orthorhombic Sc2ZrNiCu2AlGa2 (No. 38) by PET-OMat-S (machine-learned potential) (remark: doubtful: the cell and its end members may not have kept one structure) => excess enthalpy over a mechanical mixture of Amm2 Sc2ZrNiCu2Al3 and Amm2 Sc2ZrNiCu2Ga3 -2.851 meV atom⁻¹